Calculated properties

formula  system  method  remark  E_CBM - E(0/−2) [eV]
interstitial oxygen in amorphous InGaZnO₄  at a site where it rests at charge 0 as a peroxide ion, with O bonded to Ga at 1.86 Å, Ga at 2.25 Å, and O bonded to Zn at 1.92 Å  HSE06 (relaxed in HSE06)  a learned potential made the glass; not checked against measurements, and a related check on crystals missed; the RPA puts such levels lower in energy; one site in one model; includes a lasting rearrangement of the glass  1.31